Compound & Space group & Theory & in-plane (ab) hole effective mass [mₑ] & c-axis hole mass mh,c [mₑ] \\
\hline
trigonal Ac3FeGa2O9 & P-3m1 & r2SCAN+U & 0.99 & 1.2 \\